DFT results

We ran DFT-PBEsol on a 2D sheet of Ti4S4Te3Se (+2.4% biaxial strain in its plane) and found that its vacuum work function is 4.85 eV.
We ran DFT-PBEsol on Ge7Sn (P3m1) (+3% biaxial strain in the (0001) plane) and found that its a-axis lattice constant is 4.210 Å, its lattice parameter c is 13.29 Å, its crystallographic density D_x is 5.103 g cm⁻³, its avg. NN distance r_NN is 2.507 Å, its shortest Ge–neighbor distance in the first coordination shell is 2.466 Å and its longest Ge bond length in the first coordination shell is 2.641 Å.
When Mn2Ni4ZnSi (R-3m) is calculated with SevenNet-l3i5 (machine-learned potential), the shear modulus (VRH average) is 35.29 GPa, the Young's modulus (Voigt–Reuss–Hill average) is 97.96 GPa, the c11 is 239.0 GPa, the c12 is 107.2 GPa, the c13 is 92.27 GPa and the c33 is 251.8 GPa.
We ran AM05 on PdHfO3 (R-3) (remark: doubtful: it includes the strain energy of another functional's geometry) and found that its formation energy per atom is -1.83 eV per atom.
When CoNiGeSi (Pmm2) is calculated with DFT-PBEsol, the N(E) within ~0.2 eV of E_F is 0.534 states/eV per atom and the Fermi-surface average of v_F is 3.086 10⁵ m/s.
We ran EAM (force field) on PdPtNi2 (R-3m) and found that its c44 is 50.37 GPa, its ν_H is 0.357, its polycrystalline P-wave velocity is 4.325 km/s, its polycrystalline shear wave velocity is 2.036 km/s and its Debye temperature (elastic) is 291.1 K.
When Ge5Si3 (P3m1) is calculated with DFT-r2SCAN, the V/N is 21.7 Å^3/atom.
We ran DFT-HSE06 on a 2D sheet of BiSbTe3 and found that its conduction band minimum below the vacuum level is 4.19 eV.
We ran vdW-DF on Fe6CoNi (Amm2) (-0.5% biaxial strain in the (001) plane) and found that its N(E) within ~0.2 eV of E_F is 0.958 states/eV per atom, its spin polarization around the Fermi energy is -35.71 % and its largest local magnetic moment (spin contribution) is 2.517 μB.
When ceria (CeO2) (Fm-3m) (-1% biaxial strain in the (111) plane) is calculated with DFT-PBEsol, the minimum optical phonon frequency ω_min at the Γ point (imaginary modes negative) is 280.1 1/cm, the mean electronic dielectric constant ε_∞ is 7.775, the static refractive index n(0) averaged over directions is 2.788 and the signed birefringence (n_ε − n_ω) is -0.044. In experiments on unstrained CeO2 (fluorite, Fm-3m), the electronic permittivity is 5.31 and the refractive index is 2.2 (infrared).
We ran DFT-r2SCAN on TiCoNi3Si10 (R3m) and found that its N(E) within ~0.4 eV of E_F is 0.261 states/eV per atom.
We ran rev-vdW-DF2 on trigonal GST-147 (-2.4% biaxial strain in the (0001) plane) and found that its computed E_g is 0.23 eV. Measurements on GeSb4Te7 (amorphous) find an optical gap of 0.5 eV (film, optical transmission).